First-principles data

Formula, Space group, Case, Functional, Remark, Result
aluminium, "Fm-3m, no. 225", B_i, GGA-PBEsol, not checked against measurements, relative formation energy of B (most stable site = 0) 0.00 eV
scandium trialuminide, "Pm-3m, no. 221", B_i, GGA-PBEsol, not checked against measurements, "formation energy above that of the most favorable B site, at the Al-rich extreme where the formation energy of a native defect falls to zero 0.00 eV; formation energy above that of the most favorable B site, at the Sc-rich extreme where the formation energy of a native defect falls to zero 0.00 eV; formation energy above that of the most favorable B site, for chemical potentials at the middle of their allowed range 0.00 eV"
metallic rhodium, "Fm-3m, no. 225", B_i, r²SCAN, not checked against measurements, relative formation energy of B (most stable site = 0) 0.00 eV
titanium monosilicide, "Pnma, no. 62", B_Si, RPBE, not checked against measurements, "formation energy above that of the most favorable B site, at the Ti-rich extreme where the formation energy of a native defect falls to zero 0.00 eV; formation energy above that of the most favorable B site, at the Si-rich extreme where the formation energy of a native defect falls to zero 0.72 eV; formation energy above that of the most favorable B site, for chemical potentials at the middle of their allowed range 0.00 eV"